Computed values

At the HSE06 on r2SCAN geometries level, a Zn atom (bonded to 4 O at 1.85 to 2.08 Å) in InGaZnO$_4$ quenched into the amorphous state at 3 K ps⁻¹ (defect-free, quenched sample 5) (remark: such values missed their lab check; a learned potential made the glass) shows a quadrupole coupling C_Q of ⁶⁷Zn of -28.7 MHz.